DFT results

At the r²SCAN+SOC level, the Nb3C2(0001) surface in R-3c (15.0 Å film) shows a γ_surf of 3.32 J/m2.

At the GAM level, the NaLiTe(010) surface in Pnma (11.4 Å film) shows an ionization potential of 4.45 eV.

According to GGA-PBEsol, Sc5CO5 in C2/m (remark: without LO-TO splitting) has a highest phonon wavenumber at q = 0 (without LO–TO splitting) of 641 cm^-1.

At the HSE level, the (100) surface of SrLaSi3 in Cmcm (9.0 Å film) (remark: doubtful: it includes the strain energy of another functional's geometry) shows a γ_surf of 1.05 J/m2.

At the r²SCAN level, Sn6SiGe3 in Imm2 shows a mean separation ⟨d⟩ between germanium and its 4 closest neighbors of 2.605 Å.

At the MS0 level, the FrCuO(100) surface in Cmcm (9.1 Å film) shows an ionization potential of 2.44 eV.

At the DD-r²SCANH level, In2S3 in R-3c shows a calculated widest gap in the density of states around E_F of 1.716 eV and a calculated electronic gap between occupied and empty levels of 1.716 eV. Experimentally, In2S3 (I41/amd) has a band gap of 2.1 eV.

According to LDA, the (110) surface of TiIrCuAl in F-43m (10.7 Å film) has an electronic density of states near the Fermi level (within about 0.2 eV) of 0.722 states/eV per atom.

According to MEAM (force field), Ti3V in Cmcm has a volume per atom of 17.1 Å3/atom.

At the r²SCAN level, a mercury-on-zinc substitution (site 3 of 6) in Zn6SeTe5 in Cm (1 in 18) shows a substitution energy E_sub of 0.95 eV.

According to HSE12s, the (010) surface of Y6GeTe3Se2 in C2/m (12.4 Å film) has a calculated E_g of 0.00 eV.

According to PET-MAD-S 1.6 (machine-learned potential), a strontium-on-potassium substitution in K2AgCuTe2 in P-6m2 (1 in 8) has a substitution energy E_sub of -0.76 eV.